Computed values

PET-MAD, by classical dynamics gives RhK2CsF6 (#160) (element: K, temperature: 600, vacancies: 2) (remark: an upper limit) a log₁₀ of the potassium self-diffusion coefficient (or its upper limit) from molecular dynamics with a universal machine-learning potential at 600 K with 2% of K sites vacant of -7.36 cm²/s and a log₁₀ of the MD-simulated 600 K K ionic conductivity σ (K vacancy fraction 2%, universal MLIP, may be an upper limit) of -2.85 S/cm.